Relaxed structures from a DFT study of Si on C's site at the C core of the 90° Shockley partial in SiC (F-43m)

They can include metastable forms and reference structures, such as a clean host or a free molecule. Learned potentials proposed many of the starting structures, and made any amorphous part.

The defect in the dipole's cell (C287Si289, charge -2), relaxed in r2SCAN:
576
Lattice="15.0888 -15.1411 0.0158 16.9147 15.1411 -0.0209 0 0 12.3218" pbc="T T T"
Si 17.461 -12.284 0.011
C 12.057 -10.41 0.01
Si 13.837 -9.774 0.009
C 8.443 -7.876 0.017
C 13.821 -7.883 0.006
Si 15.605 -7.251 0.006
C 15.639 -5.366 0.005
C 20.908 -5.399 0.005
Si 22.674 -4.816 0.019
Si 6.604 -4.693 0.011
Si 17.423 -4.732 0.003
C 22.704 -2.949 0.019
C 27.845 -2.917 -0.001
C 6.528 -2.801 0.006
C 17.53 -2.846 0.001
Si 2.88 -2.195 0.011
Si 14.03 -2.2 0.002
C 2.624 -0.307 0.032
C 14.292 -0.317 0.003
Si 0.822 0.322 0.003
Si 6.057 0.361 0.016
C 16.282 2.212 -0.001
C 27.27 2.166 -0.002
Si 18.082 2.841 -0.004
Si 29.048 2.837 -0.008
Si 12.831 2.892 0
C 18.159 4.736 0.001
C 23.55 4.695 0.024
C 12.871 4.76 0.004
Si 25.352 5.34 0.005
Si 14.635 5.373 0.002
Si 19.953 5.356 0.005
C 9.341 7.237 -0.004
C 14.64 7.253 0.004
C 19.97 7.257 0.002
Si 11.107 7.844 0.017
Si 16.405 7.886 -0.001
Si 21.758 7.894 0.006
C 11.082 9.708 0.041
C 16.367 9.775 -0.005
C 21.733 9.796 -0.004
Si 12.828 10.351 0
Si 18.132 10.409 -0.008
C 18.036 12.3 -0.015
Si 24.485 -2.484 0.097
Si 10.918 0.492 0.138
Si 23.538 2.769 0.053
Si 25.142 -0.425 0.685
Si 8.821 0.5 1.165
C 9.409 -2.734 1.449
C 26.852 -0.481 1.419
C 13.056 -12.935 1.547
C 14.739 -10.406 1.549
C 20.032 -10.367 1.53
Si 16.506 -9.769 1.548
C 11.129 -7.885 1.547
C 16.487 -7.886 1.546
C 21.775 -7.884 1.537
Si 12.928 -7.25 1.549
Si 18.255 -7.249 1.543
C 12.962 -5.354 1.547
C 18.282 -5.372 1.544
C 7.55 -5.295 1.547
Si 20.053 -4.755 1.546
Si 9.369 -4.66 1.51
Si 14.766 -4.729 1.545
C 20.133 -2.873 1.543
C 14.872 -2.841 1.547
Si 11.339 -2.153 1.525
Si 16.685 -2.205 1.54
C 22.097 -0.382 1.537
C 16.927 -0.32 1.525
Si 18.744 0.31 1.497
Si 30.193 0.311 1.516
C 3.264 2.229 1.533
C 13.652 2.217 1.541
C 18.963 2.199 1.53
C 8.452 2.316 1.466
Si 15.431 2.846 1.54
Si 20.793 2.804 1.535
Si 4.986 2.905 1.516
Si 10.207 2.942 1.525
C 15.501 4.736 1.542
C 20.851 4.712 1.544
C 26.246 4.67 1.541
C 10.224 4.792 1.538
Si 6.699 5.401 1.507
Si 11.996 5.374 1.543
Si 17.28 5.366 1.541
C 17.295 7.261 1.54
C 22.667 7.261 1.548
Si 13.753 7.869 1.545
Si 19.075 7.892 1.54
C 13.717 9.748 1.545
C 19.044 9.79 1.535
Si 15.466 10.395 1.535
Si 20.824 10.433 1.535
C 15.375 12.282 1.523
Si 17.116 12.93 1.523
C 16.903 14.822 1.52
Si 14.817 -12.293 1.55
Si 11.132 -9.799 1.552
Si 23.547 -7.296 1.55
Si 7.545 -7.226 1.558
C 23.54 -5.447 1.559
Si 25.296 -4.846 1.629
C 3.829 -2.81 1.555
Si 21.903 -2.277 1.557
Si 26.999 -2.339 1.566
Si 5.616 -2.143 1.568
C 5.342 -0.255 1.613
C 11.76 -0.3 1.59
Si 3.489 0.344 1.564
Si 13.505 0.325 1.56
Si 26.273 2.732 1.562
Si 22.653 5.34 1.566
C 11.993 7.239 1.554
C 25.275 -3.003 1.719
C 24.364 2.163 1.674
Si 23.741 0.313 2.127
C 9.097 -0.279 2.893
Si 8.605 -2.107 3.021
C 29.343 -0.332 3.047
Si 27.502 0.273 3.008
Si 7.583 2.946 3.014
C 7.583 4.8 3.042
C 15.719 -12.926 3.09
Si 17.468 -12.284 3.093
C 12.054 -10.417 3.09
C 17.397 -10.402 3.087
Si 13.836 -9.777 3.088
Si 19.151 -9.758 3.081
C 8.442 -7.878 3.096
C 13.821 -7.887 3.086
C 19.13 -7.887 3.082
Si 15.603 -7.254 3.085
Si 20.893 -7.271 3.079
Si 10.237 -7.226 3.084
C 15.637 -5.369 3.085
C 20.899 -5.415 3.085
C 10.256 -5.303 3.071
Si 22.664 -4.84 3.091
Si 12.079 -4.705 3.086
Si 17.42 -4.734 3.084
Si 6.656 -4.635 3.093
C 22.664 -3.01 3.093
C 17.519 -2.853 3.082
C 27.866 -2.915 3.112
C 12.161 -2.808 3.096
C 6.647 -2.668 3.092
Si 2.873 -2.196 3.089
Si 14.021 -2.193 3.09
Si 19.3 -2.229 3.081
C 2.633 -0.305 3.088
C 14.296 -0.314 3.111
C 19.493 -0.34 3.072
Si 0.834 0.324 3.074
Si 10.874 0.345 3.091
Si 16.097 0.318 3.086
Si 21.258 0.263 3.058
C 11.02 2.236 3.059
C 16.288 2.21 3.078
C 21.652 2.157 3.106
C 27.26 2.167 3.074
C 5.826 2.352 3.068
Si 12.798 2.849 3.076
Si 18.087 2.84 3.074
Si 29.042 2.828 3.064
C 12.853 4.732 3.082
C 18.163 4.736 3.078
C 23.541 4.713 3.136
Si 25.351 5.338 3.088
Si 9.347 5.395 3.073
Si 14.626 5.359 3.081
Si 19.958 5.359 3.082
C 9.341 7.249 3.082
C 14.634 7.243 3.083
C 19.979 7.268 3.079
Si 11.113 7.839 3.102
Si 16.401 7.88 3.079
Si 21.771 7.91 3.084
C 11.099 9.69 3.13
C 16.364 9.771 3.075
C 21.764 9.834 3.075
Si 12.835 10.349 3.097
Si 18.129 10.407 3.073
C 18.032 12.297 3.065
Si 14.482 12.915 3.066
Si 6.022 0.501 3.215
Si 23.524 2.804 3.198
Si 24.336 -2.322 3.266
C 23.742 -0.498 3.869
Si 8.114 0.509 4.249
C 22.224 -0.502 4.461
C 26.733 -0.379 4.547
C 8.442 2.32 4.548
C 13.048 -12.936 4.628
Si 14.815 -12.296 4.63
C 14.737 -10.408 4.629
C 20.032 -10.363 4.63
Si 11.149 -9.775 4.631
Si 16.505 -9.771 4.627
C 11.138 -7.872 4.624
C 16.485 -7.888 4.626
C 21.778 -7.88 4.62
Si 18.254 -7.252 4.623
Si 23.548 -7.283 4.635
Si 7.543 -7.226 4.638
Si 12.932 -7.246 4.624
C 12.966 -5.355 4.622
C 18.278 -5.378 4.624
C 23.544 -5.427 4.641
C 7.55 -5.298 4.633
Si 20.048 -4.767 4.624
Si 9.366 -4.663 4.622
Si 14.768 -4.729 4.626
C 20.113 -2.898 4.625
C 3.812 -2.828 4.623
C 14.876 -2.846 4.625
C 9.403 -2.736 4.619
Si 21.875 -2.333 4.622
Si 26.961 -2.273 4.629
Si 16.682 -2.205 4.622
Si 5.581 -2.144 4.628
C 16.918 -0.321 4.627
Si 3.428 0.336 4.647
Si 13.439 0.335 4.646
Si 18.706 0.317 4.618
Si 30.19 0.312 4.588
C 3.258 2.23 4.622
C 13.641 2.218 4.62
C 18.944 2.207 4.621
Si 15.428 2.843 4.618
Si 20.765 2.826 4.628
Si 26.344 2.816 4.638
Si 4.983 2.911 4.62
Si 10.201 2.897 4.598
C 15.499 4.734 4.62
C 20.839 4.728 4.629
C 26.281 4.718 4.622
C 10.22 4.764 4.608
Si 6.702 5.401 4.593
Si 11.992 5.363 4.625
Si 17.279 5.363 4.618
C 11.993 7.229 4.636
C 17.294 7.257 4.619
C 22.662 7.273 4.632
Si 13.754 7.86 4.627
Si 19.073 7.887 4.619
C 13.725 9.735 4.629
C 19.041 9.783 4.613
Si 15.47 10.392 4.617
Si 20.819 10.425 4.613
C 15.382 12.282 4.608
Si 17.122 12.931 4.606
C 16.916 14.825 4.596
Si 25.3 -4.824 4.676
C 25.275 -2.966 4.728
Si 11.297 -2.156 4.652
C 5.17 -0.281 4.681
C 11.576 -0.271 4.694
C 24.561 2.161 4.743
Si 22.64 5.359 4.653
Si 24.985 0.277 4.988
C 7.83 -0.283 5.959
Si 8.327 -2.137 6.094
C 19.599 -0.336 6.114
C 29.37 -0.34 6.129
Si 21.456 0.263 6.066
Si 27.57 0.262 6.086
C 21.678 2.164 6.141
C 5.878 2.257 6.144
Si 7.594 2.933 6.102
C 7.582 4.789 6.127
Si 9.349 5.384 6.146
C 18.039 12.298 6.148
Si 14.476 12.905 6.144
C 15.716 -12.925 6.172
Si 17.464 -12.282 6.173
C 12.054 -10.414 6.171
C 17.397 -10.396 6.168
Si 13.836 -9.775 6.17
Si 19.149 -9.74 6.162
C 8.441 -7.877 6.177
C 13.82 -7.884 6.167
C 19.136 -7.869 6.163
Si 15.604 -7.252 6.167
Si 20.904 -7.252 6.161
Si 10.239 -7.238 6.164
C 15.638 -5.367 6.167
C 20.923 -5.38 6.166
C 10.269 -5.328 6.151
Si 22.696 -4.785 6.181
Si 6.604 -4.691 6.171
Si 12.089 -4.714 6.163
Si 17.421 -4.732 6.165
C 22.749 -2.901 6.183
C 27.85 -2.918 6.165
C 6.529 -2.8 6.167
C 12.191 -2.827 6.162
C 17.523 -2.847 6.164
Si 2.883 -2.194 6.174
Si 14.027 -2.201 6.164
Si 19.313 -2.219 6.157
C 2.63 -0.307 6.196
C 14.287 -0.317 6.167
Si 0.829 0.323 6.17
Si 16.082 0.322 6.158
Si 6.059 0.362 6.177
C 16.279 2.212 6.161
C 27.27 2.158 6.167
C 11.076 2.339 6.153
Si 18.077 2.844 6.159
Si 23.531 2.768 6.221
Si 29.047 2.832 6.156
Si 12.832 2.89 6.16
C 18.156 4.738 6.162
C 23.544 4.695 6.187
C 12.873 4.757 6.164
Si 25.348 5.338 6.165
Si 14.637 5.37 6.163
Si 19.948 5.36 6.167
C 9.342 7.24 6.155
C 14.643 7.25 6.165
C 19.969 7.26 6.163
Si 11.108 7.847 6.175
Si 16.407 7.884 6.161
Si 21.755 7.9 6.167
C 11.084 9.713 6.199
C 16.371 9.773 6.157
C 21.732 9.799 6.157
Si 12.832 10.351 6.163
Si 18.134 10.408 6.154
Si 24.519 -2.32 6.322
Si 10.918 0.491 6.299
C 25.066 -0.493 6.778
Si 8.821 0.5 7.326
C 26.597 -0.495 7.485
C 9.409 -2.734 7.61
C 22.146 -0.38 7.645
C 8.453 2.316 7.626
C 13.059 -12.935 7.707
Si 14.819 -12.293 7.711
C 14.739 -10.405 7.709
C 20.033 -10.366 7.691
Si 11.129 -9.8 7.711
Si 16.506 -9.768 7.708
C 11.128 -7.886 7.707
C 16.489 -7.885 7.706
C 21.776 -7.883 7.697
Si 12.927 -7.251 7.709
Si 23.547 -7.297 7.709
Si 7.543 -7.224 7.718
Si 18.257 -7.247 7.704
C 12.962 -5.355 7.708
C 18.285 -5.369 7.704
C 23.542 -5.449 7.716
C 7.55 -5.293 7.708
Si 20.057 -4.751 7.706
Si 9.369 -4.66 7.671
Si 14.766 -4.729 7.706
C 20.138 -2.869 7.699
C 3.83 -2.81 7.717
C 14.871 -2.84 7.71
Si 21.909 -2.27 7.71
Si 26.967 -2.334 7.713
Si 11.338 -2.153 7.687
Si 16.683 -2.203 7.704
Si 5.617 -2.143 7.73
C 16.925 -0.318 7.692
Si 3.494 0.345 7.726
Si 13.504 0.325 7.724
Si 18.74 0.314 7.667
Si 30.185 0.312 7.672
C 3.266 2.23 7.695
C 13.652 2.217 7.703
C 18.957 2.204 7.692
Si 26.265 2.732 7.709
Si 15.43 2.846 7.703
Si 20.785 2.812 7.696
Si 4.988 2.905 7.677
Si 10.207 2.941 7.685
C 15.501 4.736 7.704
C 20.846 4.719 7.704
C 26.243 4.67 7.699
C 10.224 4.791 7.697
Si 22.648 5.349 7.722
Si 6.7 5.402 7.667
Si 11.997 5.371 7.701
Si 17.279 5.367 7.703
C 11.995 7.233 7.709
C 17.295 7.26 7.702
C 22.664 7.267 7.706
Si 13.754 7.866 7.705
Si 19.075 7.892 7.702
C 13.72 9.745 7.705
C 19.046 9.79 7.697
Si 15.468 10.391 7.696
Si 20.825 10.434 7.697
C 15.377 12.278 7.684
Si 17.116 12.929 7.685
C 16.899 14.821 7.679
Si 25.293 -4.845 7.776
C 5.346 -0.255 7.774
C 11.759 -0.301 7.752
C 24.373 2.117 7.803
C 25.265 -3 7.858
Si 23.889 0.24 8.003
C 9.096 -0.278 9.054
Si 27.423 0.264 9.121
C 15.72 -12.926 9.249
C 12.052 -10.419 9.249
C 17.396 -10.402 9.248
Si 13.835 -9.778 9.248
Si 19.15 -9.758 9.241
C 13.821 -7.888 9.247
C 19.129 -7.888 9.243
Si 15.604 -7.253 9.245
Si 20.892 -7.273 9.24
Si 10.237 -7.225 9.245
C 15.639 -5.368 9.245
C 20.898 -5.417 9.244
C 10.257 -5.302 9.232
Si 22.663 -4.848 9.248
Si 12.079 -4.704 9.247
Si 17.423 -4.731 9.243
C 22.67 -3.021 9.242
C 17.526 -2.849 9.241
Si 2.874 -2.197 9.249
Si 19.311 -2.221 9.238
Si 8.604 -2.107 9.183
C 2.634 -0.305 9.246
C 19.539 -0.332 9.22
C 29.297 -0.338 9.17
Si 0.836 0.324 9.229
Si 21.33 0.272 9.184
C 11.019 2.237 9.221
C 16.288 2.211 9.241
C 27.25 2.166 9.22
C 5.826 2.351 9.229
Si 12.797 2.849 9.237
Si 18.087 2.842 9.238
Si 29.037 2.824 9.219
Si 7.584 2.944 9.174
C 12.852 4.732 9.243
C 18.163 4.738 9.241
C 7.582 4.798 9.202
Si 25.35 5.342 9.243
Si 9.347 5.392 9.232
Si 14.625 5.359 9.243
Si 19.958 5.361 9.244
C 9.34 7.245 9.24
C 14.634 7.243 9.244
C 19.979 7.269 9.242
Si 16.401 7.88 9.241
Si 21.772 7.911 9.245
C 16.365 9.77 9.237
C 21.764 9.834 9.237
Si 12.83 10.35 9.249
Si 18.129 10.406 9.235
C 18.032 12.296 9.225
Si 14.469 12.913 9.216
Si 17.469 -12.284 9.253
C 8.442 -7.875 9.255
Si 6.656 -4.635 9.255
C 27.852 -2.909 9.259
C 12.162 -2.808 9.258
C 6.648 -2.668 9.254
Si 14.022 -2.192 9.253
C 14.297 -0.313 9.275
Si 10.873 0.345 9.252
Si 16.099 0.32 9.251
C 21.658 2.166 9.255
Si 23.52 2.803 9.315
C 23.54 4.713 9.274
Si 11.114 7.83 9.253
C 11.099 9.676 9.27
Si 24.354 -2.353 9.402
Si 6.022 0.501 9.377
C 23.837 -0.513 9.828
Si 8.114 0.508 10.411
C 22.308 -0.506 10.563
C 26.75 -0.382 10.703
Si 30.18 0.312 10.723
C 8.442 2.319 10.71
C 16.909 14.824 10.74
C 13.044 -12.936 10.78
Si 14.813 -12.297 10.788
C 14.736 -10.409 10.789
C 20.03 -10.366 10.791
Si 11.153 -9.769 10.79
Si 16.504 -9.771 10.788
C 11.141 -7.868 10.784
C 16.485 -7.888 10.786
C 21.774 -7.887 10.78
Si 18.253 -7.253 10.783
Si 23.544 -7.294 10.795
Si 7.545 -7.226 10.798
Si 12.934 -7.244 10.785
C 12.968 -5.353 10.783
C 18.279 -5.377 10.784
C 23.537 -5.444 10.8
C 7.551 -5.298 10.794
Si 25.303 -4.867 10.818
Si 20.05 -4.767 10.782
Si 9.366 -4.663 10.783
Si 14.771 -4.728 10.786
C 25.282 -3.036 10.84
C 20.124 -2.893 10.779
C 3.811 -2.829 10.784
C 14.881 -2.845 10.785
C 9.403 -2.736 10.781
Si 21.893 -2.334 10.765
Si 26.947 -2.281 10.784
Si 11.297 -2.155 10.814
Si 16.69 -2.204 10.782
Si 5.581 -2.145 10.789
C 5.169 -0.282 10.842
C 16.937 -0.319 10.784
Si 3.426 0.336 10.807
Si 13.439 0.336 10.807
Si 18.736 0.315 10.768
C 3.257 2.229 10.783
C 13.641 2.22 10.782
C 18.952 2.207 10.78
C 24.549 2.227 10.834
Si 15.428 2.844 10.78
Si 20.775 2.822 10.782
Si 26.346 2.838 10.783
Si 4.982 2.909 10.781
Si 10.201 2.897 10.759
C 15.499 4.735 10.782
C 20.843 4.725 10.788
C 26.286 4.731 10.78
C 10.219 4.763 10.769
Si 6.699 5.396 10.753
Si 11.99 5.363 10.786
Si 17.28 5.364 10.781
Si 22.646 5.352 10.806
C 11.99 7.23 10.796
C 17.293 7.257 10.781
C 22.665 7.268 10.79
Si 13.752 7.862 10.786
Si 19.073 7.887 10.781
C 13.719 9.738 10.785
C 19.041 9.783 10.775
Si 15.466 10.394 10.775
Si 20.819 10.424 10.775
C 15.376 12.284 10.761
Si 17.117 12.931 10.761
C 11.576 -0.27 10.855
Si 24.972 0.382 10.937
C 7.829 -0.283 12.121
Si 21.51 0.261 12.224
Si 27.62 0.277 12.234
C 15.712 -12.927 12.331
C 17.394 -10.399 12.329
Si 19.146 -9.744 12.323
C 19.129 -7.876 12.324
Si 20.896 -7.264 12.322
Si 10.24 -7.237 12.325
C 10.27 -5.327 12.312
Si 12.09 -4.713 12.324
C 12.193 -2.826 12.322
Si 19.325 -2.22 12.314
Si 8.326 -2.138 12.255
C 19.631 -0.34 12.266
C 29.404 -0.336 12.272
Si 16.09 0.322 12.313
C 21.694 2.159 12.298
C 5.877 2.256 12.305
C 11.075 2.341 12.314
Si 7.593 2.931 12.263
C 7.581 4.787 12.288
Si 9.348 5.383 12.308
Si 14.477 12.91 12.298
